compound  symmetry  method  result
triclinic C₁₄H₁₂ClNO₃S  P1̄  r²SCAN+rVV10  2p-projected electron count per N site in the occupied bands 3.7; normalized first moment of the occupied N 2p projected density of states about the VBM -5.22 eV; 3p-projected electron count per S site in the occupied bands 1.5; normalized first moment of the occupied S 3p projected density of states about the VBM -7.35 eV; 3p-projected electron count per Cl site in the occupied bands 5.1; normalized first moment of the occupied Cl 3p projected density of states about the VBM -2.88 eV
orthorhombic BaPtBiAs  Cmcm  r²SCAN+rVV10  6p-projected electron count per Bi site in the occupied bands 3.5; mean energy of the filled bismuth 6p states measured from the Fermi level -3.46 eV; 4s-projected electron count per As site in the occupied bands 1.8; mean energy of the filled arsenic 4s states measured from the Fermi level -10.81 eV; 4p-projected electron count per As site in the occupied bands 3.9; mean energy of the filled arsenic 4p states measured from the Fermi level -2.95 eV
TaPt8Ga2  C2/m  r2SCAN  4p-projected electron count per Ga site in the occupied bands 2.3; mean energy of the filled gallium 4p states measured from the Fermi level -4.64 eV
monoclinic Sr₂AmOsO₆  P2₁/c  r2SCAN  2p-projected electron count per O site in the occupied bands 5.0; mean energy of the filled oxygen 2p states measured from the Fermi level -4.27 eV
AgMnF6  P-1  r²SCAN+U  4d-projected electron count per Ag site in the occupied bands 9.3; normalized first moment of the occupied Ag 4d projected density of states about the VBM -2.19 eV; 3d-projected electron count per Mn site in the occupied bands 4.6; normalized first moment of the occupied Mn 3d projected density of states about the VBM -4.29 eV; 2p-projected electron count per F site in the occupied bands 5.6; normalized first moment of the occupied F 2p projected density of states about the VBM -3.08 eV
tetragonal Ag₂Zn₅Ga  I4mm  r2SCAN  4d-projected electron count per Ag site in the occupied bands 9.8; mean energy of the filled silver 4d states measured from the Fermi level -5.74 eV; 3d-projected electron count per Zn site in the occupied bands 10; mean energy of the filled zinc 3d states measured from the Fermi level -8.15 eV; 4s-projected electron count per Ga site in the occupied bands 1.6; mean energy of the filled gallium 4s states measured from the Fermi level -6.84 eV
trigonal Ca₂Ga₆Al  P3̄m1  r2SCAN  4s-projected electron count per Ga site in the occupied bands 1.2; mean energy of the filled gallium 4s states measured from the Fermi level -6.19 eV; 4p-projected electron count per Ga site in the occupied bands 2.3; mean energy of the filled gallium 4p states measured from the Fermi level -3.37 eV; 3p-projected electron count per Al site in the occupied bands 2.3; mean energy of the filled aluminum 3p states measured from the Fermi level -3.68 eV
triclinic C₇H₃Cl₂NO  P1̄  r²SCAN+rVV10  2p-projected electron count per C site in the occupied bands 2.6; normalized first moment of the occupied C 2p projected density of states about the VBM -5.37 eV; 1s-projected electron count per H site in the occupied bands 0.6; normalized first moment of the occupied H 1s projected density of states about the VBM -6.78 eV; 2p-projected electron count per O site in the occupied bands 4.7; normalized first moment of the occupied O 2p projected density of states about the VBM -5.20 eV